## Ba2BiTaO6 (P4/mmm)
MACE-MPA-0 (machine-learned potential) results
ΔHf: -2.56 eV/atom

## W3Mo2Si10 (Fmmm)
PET-MAD-S 1.6 (machine-learned potential) results
ΔHf: -0.37 eV/atom

## CuNi₂AgAl₄ (P4/mmm)
revTPSS results
remark: doubtful: it includes the strain energy of another functional's geometry
ΔHf: -0.35 eV/atom

## MnFeCoNi (P2/m)
DFT (PBE) results
ΔHf: 0.10 eV/atom